Computed values

Formula, Symmetry, Theory, Result
Cl8CrGe2Tl, "P-3, No. 147", r²SCAN+U+rVV10, mean Bader basin volume (Tl) 31.2 Å³; mean Bader basin volume (Cr) 9.0 Å³; mean Bader basin volume (Ge) 18.2 Å³; mean Bader basin volume (Cl) 27.8 Å³
Ba8Pt2Rh, "C2/m, No. 12", r²SCAN+rVV10, mean Bader basin volume (Ba) 48.1 Å³; mean Bader basin volume (Rh) 40.4 Å³; mean Bader basin volume (Pt) 43.3 Å³
NiPtV6, "Pm-3, No. 200", r²SCAN, mean Bader basin volume (V) 11.2 Å³; mean Bader basin volume (Ni) 16.2 Å³; mean Bader basin volume (Pt) 22.0 Å³
CuGa3Hf2, "Cm, No. 8", r²SCAN, mean Bader basin volume (Hf) 15.3 Å³; mean Bader basin volume (Cu) 15.2 Å³; mean Bader basin volume (Ga) 17.5 Å³